Calculated properties

1. SiH3Cl adsorbed on bare monoclinic HfO2(-111), coverage 0.76 per nm², intact: r²SCAN+rVV10 (remark: partly dissociated, with a bond stretched by over 18%; at best metastable, as a reacted form is lower in r2SCAN+rVV10) d_min(Cl_ads-Hf_surf) 2.55 Å, d_min(H_ads-Hf_surf) 2.02 Å, d_min(Si_ads-O_surf) 1.71 Å, largest-magnitude change in Si-Cl bond length on adsorption (signed) 0.537 Å, largest-magnitude change in Si-H bond length on adsorption (signed) 0.121 Å